DFT results

## InSnO3 (P-31m)
r2SCAN results
density: 5.433 g/cm³
mean distance to the nearest neighbour: 2.021 Å
lattice constant a: 5.490 Å
lattice constant c: 6.592 Å
mean distance from the In site to its 6 nearest neighbours: 2.166 Å

## Pt3Rh2CuAl6 (Cmmm)
r2SCAN results
density of states within about 0.4 eV of the Fermi level: 0.287 states/eV per atom

## ordered AlP0.5As0.5 (Pmn21), uniaxial strain ∥ [010]: +2.4%, transverse dimensions constant
OFR2 results
calculated band gap: 1.6 eV

## RbCaClBr2 (Cmcm)
PBEsol results
density: 3.403 g/cm³
mean distance to the nearest neighbour: 2.897 Å
lattice constant a: 4.253 Å
lattice constant b: 14.36 Å
lattice constant c: 10.25 Å
mean distance from the Rb site to its 8 nearest neighbours: 3.430 Å

## PdNi2 (P-3m1), -0.75% (0001) biaxial strain
MEAM (force field) results
energy relative to the unstrained cell: 1.636 meV/atom
mean in-plane stress, positive in tension: -2.864 GPa

## Cu7S5SeTe (R3m), at p = 9 GPa
r2SCAN results
density of states within about 0.4 eV of the Fermi level: 0.645 states/eV per atom

## Pt6Mn5Fe (C2/m), lattice fixed to that of Ni6Mn5Fe
PBEsol results
remark: doubtful
density of states within about 0.4 eV of the Fermi level: 1.096 states/eV per atom
spin polarisation near the Fermi level: 3.80 %
largest spin moment on one atom: 0.963 μB

## YZnAl (Imm2)
PET-MAD-S 1.6 (machine-learned potential) results
formation energy: -0.5 eV per atom

## BaAu2AlSn (P4/nmm), at p = 2 GPa
PET-MAD-S 1.6 (machine-learned potential) results
volume: 24 Å³ per atom

## ZrSeTe (I212121)
HSE06 results
longest distance from Se to its first shell of neighbours: 2.529 Å

## LaH2I (R-3m)
PET-OMAD-S+D3(BJ) (machine-learned potential) results
lowest optical phonon at the zone centre (negative if imaginary): 46.42 cm⁻¹

## Zr3PtGa5 (P-62m)
MACE-MPA-0 (machine-learned potential) results
shear modulus (Hill average): 51.94 GPa
Young's modulus (Hill average): 136.7 GPa
elastic constant C11: 167.9 GPa
elastic constant C12: 97.11 GPa
elastic constant C13: 101.0 GPa
elastic constant C33: 182.9 GPa

## Cu3Ge (P63/mmc)
PBEsol results
volume: 12 Å³ per atom

## LaSc3As4Se4 (Pm)
PBEsol results
volume: 21 Å³ per atom

## C56H62Si2 (P-1)
HSE06+D3(BJ) results
calculated band gap: 1.9 eV

## CdSiP2 (I-42d), -2.4% uniaxial strain along [110], other dimensions held
GLLB-SC results
mean electron effective mass: 0.35 electron masses